crystal, case, method, remark, result
baddeleyite-type HfO2, "Ir interstitial (Ir_i), charge +2, spin 1/2, about Ci symmetry, nucleus: Hf with 7 O at 2.02 to 2.29 Å, 4.73 Å from the atom with the most spin, mean of 2 alike", r2SCAN on HSE06 geometries, -, net spin on the atom (in its Voronoi cell) 0.007 electrons
Ta at the coincidence interface of Ir(111) with Al-terminated α-Al2O3(0001), "one solute atom per 0.77 nm², matched at 3:1 surface cells, rotated by 30°, Al2O3 strained by -1.1% and -1.1%", DFT (PBEsol), "the same calculation in r2SCAN missed its lab check; an idealized interface, with no sites tried inside the Al2O3; the cell's two interfaces act on each other across the thin layer", Rice-Wang change in the work of separation per solute atom (negative if embrittling) (solute on the Ir fracture surface) 0.09 eV